crystal; case; theory; remark; intensity-weighted average harmonic wavenumber [cm-1]
H/Si(100)-(2×1) at 1 ML coverage (one H on each dimerized Si); "band of the rock of CH3 bonded to Si (mixed with the antisymmetric Si-C stretch of CH3 bonded to Si; the 2nd highest in wavenumber of 3 such; 2 modes per cell) at the reacting site after the step Si-H* + SiMe3(NMe2) → Si-SiMe3* + HNMe2, 1.2 nm² per periodic cell"; r2SCAN+rVV10; the product may have lower forms; 743